DFT results

Task: estimate the HSE06 result for the gallium–vacancy pair in alpha-Ge (at the measured lattice, charge -2, spin 1/2, about Cs symmetry, nucleus: Ge with 4 Ge at 2.45 to 2.48 Å, 4.29 Å from the atom with the most spin, mean of 2 alike) (remark: probably depends on the cell's size; sensitive to the k-mesh; the isotropic part lacks core polarization).
Answer: isotropic component of the germanium-73 hyperfine tensor -4.41 MHz and ⁷³Ge dipolar hyperfine constant T (A∥ = a$_{iso}$ + 2T) -1.25 MHz